| crystal | symmetry | method | remark | λ_e-ph | λ_tr along the a axis | λ_tr,c | logarithmic average phonon frequency ω_log [meV] |
|---|---|---|---|---|---|---|---|
| Ru2B3 | P63/mmc | r2SCAN+SOC | not checked against measurements | 0.132 | 0.124 | 0.174 | 36.4 |
| PtPb | P63/mmc | DFT-PBEsol | not checked against measurements | 0.773 | 0.647 | 0.723 | 7.21 |